{"compound": "SiC", "system": "Ti migration by the interstitial mechanism, 3C, charge +4", "method": "HSE06", "remark": "this method missed its lab check", "activation energy for 3D migration [eV]": 3.65}
{"compound": "diamond-cubic elemental silicon", "system": "palladium interstitial migration, q = 0", "method": "RPA+ on r2SCAN's orbitals", "activation energy for 3D migration [eV]": 0.13}
{"compound": "BaNiO2", "space_group": "Cmcm", "system": "vacancy-mediated barium self-diffusion, ion charge: 2, path: the easiest", "method": "HSE06 on a learned potential's paths", "migration barrier [eV]": 1.53}
{"compound": "corundum aluminum(III) oxide", "system": "zinc interstitial migration, q = +2", "method": "HSE06", "migration barrier for 3D diffusion [eV]": 2.07}